Simulation summary

ε-Ag3Sn [Pmmn] by r2SCAN+rVV10 → density 9.95 g/cm³, decomposition energy ΔE_d (compound minus competing phases) -1 meV/atom, crystal binding energy relative to isolated atoms 3.24 eV per atom, DOS at the Fermi level 0.26 per eV per atom [experiment: density 9.93 g/cm³ (Cu3Ti type (oP8))]